DFT results

Formula  Symmetry  Case  Theory  Calculated minimum direct band gap [eV]
K2HgSnSe4  I-42m  (001) surface plane, 10.4 Å film  DFT-PBEsol  0.370